DFT results

An inhibitor layer of (tert-butyl)(dimethylamino)dimethylsilane (bound by SiMe2(tBu)(NMe2) → SiC8H20N* + ½ H2) on clean Ru(0001) (1.57 nm² cell) was studied in optB88-vdW//r2SCAN+rVV10 (remark: r2SCAN+rVV10 missed its lab check on layers' densities and losses), where its differential reaction energy per molecule between coverages of 0 and 0.6 nm⁻² equals -1.25 eV.
An inhibitor layer of aniline (bound by aniline → C6H6N* + H*) on bare CoSi2(111), ending in a Si-Co-Si trilayer (1.10 nm² cell) was studied in optB88-vdW//r2SCAN+rVV10 (remark: r2SCAN+rVV10 missed its lab check on layers' densities and losses), where its differential reaction energy per molecule between coverages of 0 and 0.9 nm⁻² equals -1.46 eV.
An inhibitor layer of aniline (bound by aniline → C6H6N* + ½ H2) on clean Rh(111) (0.99 nm² cell) was studied in RPBE//r2SCAN+rVV10 (remark: r2SCAN+rVV10 missed its lab check on layers' densities and losses; its electronic state is in doubt), where its differential reaction energy per molecule between coverages of 0 and 1 nm⁻² equals -0.04 eV.
Within r2SCAN+rVV10, an inhibitor layer of 3-hexyne (bound by hexyne → C6H9* + ½ H2) on uncovered cubic TaN(100) in a distorted form (1.54 nm² cell) (remark: this method missed its lab check on layers' densities and losses; its electronic state is in doubt) is found to have a differential reaction energy per molecule between coverages of 0 and 0.6 nm⁻² of -2.40 eV.
Within optB88-vdW//r2SCAN+rVV10, an inhibitor layer of phenol (bound by phenol → C6H5O* + ½ H2) on bare TiN(100) surface (1.78 nm² cell) (remark: r2SCAN+rVV10 missed its lab check on layers' densities and losses; its electronic state is in doubt) is found to have a differential reaction energy per molecule between coverages of 0 and 0.6 nm⁻² of -1.84 eV.
An inhibitor layer of (dimethylamino)trimethylsilane (bound by SiMe3(NMe2) + H* → SiC3H9* + C2H7N) on HfO₂(-111) (monoclinic, hydroxylated, terminal OH 2.3/nm², bridging OH 2.3/nm²) (1.31 nm² cell) was studied in r2SCAN+rVV10 (remark: this method missed its lab check on layers' densities and losses), where its differential reaction energy per molecule between coverages of 0 and 0.8 nm⁻² equals -1.08 eV.
An inhibitor layer of butanethiol (bound by BuSH → C4H9S* + ½ H2) on W(110) with a (2×1) overlayer of 0.5 ML O in threefold hollow sites (1.70 nm² cell) was studied in r2SCAN+rVV10 (remark: this method missed its lab check on layers' densities and losses), where its differential reaction energy per molecule between coverages of 0 and 0.6 nm⁻² equals -2.25 eV.
Within RPBE//r2SCAN+rVV10, an inhibitor layer of isopropanol (bound by iPrOH → C3H7O* + ½ H2) on clean Cu(111) (1.48 nm² cell) (remark: r2SCAN+rVV10 missed its lab check on layers' densities and losses) is found to have a differential reaction energy per molecule between coverages of 0 and 0.7 nm⁻² of 0.59 eV.
An inhibitor layer of (dimethylamino)trimethylsilane (bound by SiMe3(NMe2) → SiC4H12N* + CH3*) on bare W-terminated WC(0001) (0.88 nm² cell) was studied in r2SCAN+rVV10 (remark: this method missed its lab check on layers' densities and losses; another form of the layer is likelier; sensitive to the site; this form may be reached only by further steps), where its differential reaction energy per molecule between coverages of 0 and 1.1 nm⁻² equals -3.64 eV.
Within optB88-vdW//r2SCAN+rVV10, an inhibitor layer of (dimethylamino)trimethylsilane (bound by SiMe3(NMe2) + H* → SiC3H9* + C2H7N) on Si₀.₅Ge₀.₅(100) carrying OH on the Si and H on the Ge of each dimer, alternately on either side of the row (1.22 nm² cell) (remark: r2SCAN+rVV10 missed its lab check on layers' densities and losses) is found to have a differential reaction energy per molecule between coverages of 0 and 0.8 nm⁻² of -1.10 eV.